{"compound": "PrCd3", "space_group": "Fm-3m", "method": "r²SCAN", "remark": "4f moments left out", "net moment [μB per atom]": 0.00}
{"compound": "Tm6Zn23", "space_group": "Fm-3m, cubic", "method": "r²SCAN", "energy of formation [eV per atom]": -0.35}
{"compound": "YCuC", "space_group": "P6_3/mmc, hexagonal", "method": "r²SCAN", "net moment [μB per atom]": 0.00}
{"compound": "columbite MgNb2O6", "system": "gap: G0W0", "method": "the Bethe-Salpeter equation (on r²SCAN's bands)", "binding energy of the lowest singlet exciton by the Bethe-Salpeter equation [eV]": 0.881, "height of the first bright exciton above the lowest singlet [meV]": 18, "separation of the lowest singlet from the first that isn't dark [meV]": 18, "total oscillator strength of the first bright exciton [per nm³]": 0.16, "best-polarised oscillator strength of the first bright exciton [per nm³]": 0.5, "height of the lowest singlet exciton above the lowest triplet [meV]": 291.6}
{"compound": "Ca3Ta4O12F2", "space_group": "R-3m, rhombohedral", "method": "HSE06", "static permittivity": 114.8}
{"compound": "Hg3ZrS2Cl6", "space_group": "P21/c", "method": "derived from a calculation of effective masses (r²SCAN on HSE06+D3's structure, without spin-orbit coupling)", "mean electron mass within the layers in r2SCAN [mₑ]": 1.23}
{"compound": "Sr4Zr3(CN2)10", "space_group": "P222_1, orthorhombic", "method": "HSE06", "theoretical least direct gap [eV]": 3.85}
{"compound": "KCuZrSe3", "space_group": "Cmmm, orthorhombic", "method": "HSE06", "net moment [μB per atom]": 0.00}
{"compound": "Rh2O3(II)-type Al2O3", "experiment": "Al2O3 (phase not stated): density 3.9 g/cm³ (alumina), cohesive energy 6.386 eV per atom (heats of formation)", "method": "r²SCAN", "density [g/cm³]": 4.07, "energy above competing phases [meV/atom]": 101, "cohesive energy [eV/atom]": 6.35}
{"compound": "cubic CdO2", "method": "HSE06", "theoretical least direct gap [eV]": 3.21}
{"compound": "TlReO4", "space_group": "Pnma", "experiment": "TlReO4 (phase not stated): density 6.89 g/cm³", "method": "r²SCAN", "density [g/cm³]": 6.91, "energy above competing phases [meV/atom]": 16, "cohesive energy [eV/atom]": 5.14}
{"compound": "CsCl-type IrGa", "space_group": "Pm-3m, cubic", "method": "r²SCAN", "density [g/cm³]": 15.66, "energy above competing phases [meV/atom]": 10, "states at Fermi level [per eV per atom]": 0.27}
{"compound": "K2SnP2", "space_group": "Ibam, orthorhombic", "system": "gap: HSE06, wavelength: 589, thickness: 500", "method": "r²SCAN", "theoretical Kane energy of the transition across the least direct gap [eV]": 0.04}
{"compound": "MgNiAs", "space_group": "P4/nmm, tetragonal", "method": "r²SCAN", "phonon-limited resistivity at 300 K along the best direction in r2SCAN [μΩ cm]": 32.20, "ratio of the highest to the lowest resistivity by direction in r2SCAN": 1.18, "phonon-limited resistivity at 77 K by Ziman's formula in r2SCAN [μΩ cm]": 5.69, "rise of the phonon-limited resistivity with temperature at 300 K in r2SCAN [% per K]": 0.36, "Drude lifetime of the electrons at 300 K in r2SCAN [fs]": 8.9, "plasma energy in r2SCAN [eV]": 4.03}
{"compound": "MgMn2As2", "space_group": "P-3m1, trigonal", "method": "r²SCAN+rVV10", "mean electron mass [electron masses]": 1.25}
{"compound": "ZrNiAl-type LaPdSn", "method": "PBE", "net moment [μB per atom]": 0.00}
{"compound": "Mg2TiO4", "space_group": "R3m", "experiment": "Mg2TiO4 (Fd-3m): density 3.52 g/cm³ (single crystal, synthetic octahedral crystals, specific gravity)", "method": "r²SCAN", "density [g/cm³]": 3.56, "energy above competing phases [meV/atom]": 58, "cohesive energy [eV/atom]": 5.89}
{"compound": "LuCd2", "space_group": "P6/mmm, hexagonal", "method": "r²SCAN+rVV10", "share of sunlight that a flat surface absorbs [%]": 37, "plasmonic quality −ε1/ε2 at 633 nm": 0.70, "reflectance at 633 nm [%]": 61, "transmittance of daylight through a film 10 nm thick [%]": 42, "contrast of the reflectance between polarisations at 633 nm [points]": 18}
{"compound": "BaCO3", "space_group": "R32, rhombohedral", "experiment": "BaCO3 (witherite, Pnma): formation enthalpy -1218.8 kJ/mol (298.15 K)", "method": "r²SCAN", "energy of formation [eV per atom]": -2.38}
{"compound": "Rb2PdO2", "space_group": "Immm, orthorhombic", "method": "a learned potential, harmonic, on a structure that the potential relaxed and DFT didn't", "lowest optical phonon at Γ (negative if imaginary) by a learned potential [cm⁻¹]": 70, "highest phonon at Γ without the LO shift by a learned potential [cm⁻¹]": 518, "lowest phonon among the waves that double the cell (negative if imaginary) by a learned potential [cm⁻¹]": 40, "most imaginary phonon (negative, or 0 if there is none) by a learned potential [cm⁻¹]": 0, "top of the phonon spectrum by a learned potential [cm⁻¹]": 589, "mean phonon frequency by a learned potential [cm⁻¹]": 230}
{"compound": "LiNbRhGa", "space_group": "F-43m", "method": "r²SCAN+rVV10", "net moment [μB per atom]": 0.00}
{"compound": "La3PH4S", "space_group": "I4mm, tetragonal", "method": "r²SCAN", "density [g/cm³]": 5.08, "energy above competing phases [meV/atom]": 107, "cohesive energy [eV/atom]": 4.29, "states at Fermi level [per eV per atom]": 0.12}
{"compound": "NaCaCu2Sb2", "space_group": "P-3m1, trigonal", "method": "phonons alone in r²SCAN, at 300 K", "mean free path of electrons at 300 K in r2SCAN [nm]": 20.9}
{"compound": "TiO(OH)2", "space_group": "Ima2", "method": "r²SCAN+rVV10", "depth of the polar well [meV per atom]": 10.1, "barrier to reversing the polarisation [meV per atom]": 10.1}